Computed values

Q: What does r²SCAN give for Ti8SnO (titanium tin oxide) (space group No. 20)?
A: The volumetric mass density is 5.28 g/cm3, the energy above the lowest-energy combination of other phases is 40 meV/atom, the E_coh per atom is 5.07 eV per atom and the DOS(E_F) is 0.74 per eV per atom.